Calculations on a (101)-cut slab of Zr5Ga3 (about 7 Å thick) with GGA-PBEsol yield a work function of 3.76 eV.
Calculations on the AlB2-type VB2 (10-11) surface (P6/mmm) (11.7 Å film) with DFT-LDA yield a work function of 5.00 eV. When VB2 (P6/mmm) is measured, the work function is 3.88 eV.
With vdW-DF2, we obtain for the SrTaIr (100) surface (P4/nmm) (6.8 Å film) a work function of 2.82 eV.
Calculations on the Sr2IrGa2 (010) surface (C2/m) (6.5 Å film) with HSE yield a work function of 3.27 eV.
With GGA-PBEsol, we obtain for the SrCuAs (11-20) surface (P-6m2) (10.4 Å film) a work function of 3.37 eV.
With GGA-PBEsol, we obtain for the Sc4Ru3Ga (10-10) surface (R-3m) (5.2 Å film) a work function of 3.56 eV.
With GGA-PBEsol, we obtain for the LaYAgAl (110) surface (F-43m) (7.8 Å film) (remark: doubtful: the cell's symmetry or starting geometry may have kept it from a lower structure) a work function of 3.39 eV.
With GGA-PBEsol, we obtain for the Au2In6Sn (10-10) surface (P-3m1) (16.1 Å film) a work function of 4.17 eV.
With GGA-PBEsol, we obtain for the ScZr8 (001) surface (I4/mmm) (6.6 Å film) a work function of 3.74 eV.
Calculations on the Pd2Au3Sn2 (010) surface (C2/m) (3.5 Å film) with GGA-PBEsol yield a work function of 4.65 eV.
With AM05, we obtain for the CoPt5Ni4 (110) surface (P4/mmm) (3.8 Å film) a work function of 5.08 eV.
Calculations on the PtPd2Ge4 (10-11) surface (R-3m) (13.5 Å film) with GAM yield a work function of 4.40 eV.
Calculations on the Co3Ag2Al (100) surface (C2/m) (4.1 Å film) with r²SCAN yield a work function of 3.88 eV.
With r²SCAN, we obtain for the (110) surface of Ca4FeO5 (I4/m) (10.4 Å film) a work function of 1.48 eV.
Calculations on the Sr2Pt2Al3 (001) surface (C2/m) (6.5 Å film) with GGA-PBEsol yield a work function of 3.63 eV.
Calculations on the TiNb3 (110) surface (Fm-3m) (13.8 Å film) with HSE yield a work function of 4.61 eV.